r2SCAN predicts that Cl3Cu3I3Tm (C2/m, no. 12) (remark: 4f moments left out) has a total magnetic moment per atom of 0.0 μ_B/atom.
r2SCAN gives the (0001) face of HoOsRe3Sc (P6_3mc, no. 186) a surface energy per unit area of 2.5 J m⁻².
HSE06 gives normal spinel magnesium orthostannate a computed Eg of 3.8 eV.
HSE06 predicts that InAlTe2 (I4/mcm) has a computed Eg of 0.3 eV.
r2SCAN+U gives O7Ti5 (C2/m, no. 12) a density ρ of 4.33 g/cc, an energy relative to the most stable decomposition products of 68 meV/atom and a DOS at the Fermi level of 0.13 per eV per atom.
r2SCAN predicts that Ba5Sc2NbO9Br2 (P4mm) has a density ρ of 5.64 g/cc, an energy relative to the most stable decomposition products of 37 meV/atom, a cohesive energy of 5.95 eV atom⁻¹ and a DOS at the Fermi level of 0.11 per eV per atom.
r2SCAN predicts that the (0001) face of N36Na11Zr24 (P-31m, no. 162) has a surface energy per unit area of 1.7 J m⁻².
r2SCAN predicts that the point defect He(i) in Al13O20 (C2/m, no. 12) has an Eb of one added He atom of -1.14 eV and a ΔV on adding one He atom of 6.6 Å3.
HSE06 gives GeO8Si3 (P-4, no. 81) a computed minimum direct band gap of 7.02 eV and a computed band gap with SOC of 7.01 eV.
r2SCAN predicts that Cd2Ga6S11 (C2, no. 5) has a density ρ of 3.83 g/cc, an energy relative to the most stable decomposition products of 21 meV/atom and a cohesive energy of 3.52 eV atom⁻¹.
r2SCAN predicts that Ho2MgTe4 (Fd-3m, no. 227) has a volume of 35 Å3/atom.
r2SCAN predicts that Sr6Mn2Fe2O13 (P4/mmm) has a largest atom-resolved magnetic moment of 3.55 Bohr magnetons, a Js of 0.00 T and a magnetic energy difference ΔE = E_other − EFM (lowest-energy other order) of -129 meV per magnetic atom.
r2SCAN predicts that Co3Hf2Nb (R-3m, no. 166) has a volume of 15 Å3/atom.
r2SCAN gives LaSc4S6 (Cmcm) a bulk modulus B of 87 GPa.
HSE06 predicts that RbLi2Sc3O6 (P2/m) has a computed Eg of 5.1 eV.
r2SCAN+rVV10 predicts that a neutral Bi vacancy in Bi3IrSi4Te12 (R3) has a change in net magnetic moment per vacancy of 0.00 Bohr magnetons.
HSE06 predicts that AuO14Re2SbZn2 (P-31c, no. 163) has a computed band gap with SOC of 3.33 eV.
r2SCAN predicts that AlGaSb2 (I-42d, no. 122) has a shear elastic modulus of 34 GPa and a Young's modulus of 84 GPa.
r2SCAN+rVV10 predicts that KScTe2 (Fd-3m, no. 227) has a computed minimum direct band gap of 1.00 eV.
RPBE gives the (1 0 0) face of spinel cadmium dichromium tetraoxide an O adsorption energy (RPBE) of 0.70 eV, an energy of adsorption of CO (GGA-RPBE) of -0.45 eV and a RPBE adsorption energy of O relative to that of CO of 1.15 eV.
r2SCAN+rVV10 gives the (1 0 0) face of AlAsS4 (P2_1/c, no. 14) an ionization energy (IE) calculated with a semilocal XC functional of 6.42 eV and a χ (semilocal DFT) of 4.43 eV.
r2SCAN+rVV10 predicts that La2O4SeSi (Pbcm, no. 57) has an E_f of -3.4 eV atom⁻¹.
r2SCAN predicts that LiN32Ni15Th16 (I4/m, no. 87) has an E_f of -1.1 eV atom⁻¹.
r2SCAN predicts that Y2ZnGa2O7 (Pnnm) has a shear elastic modulus of 70 GPa and a Young's modulus of 184 GPa.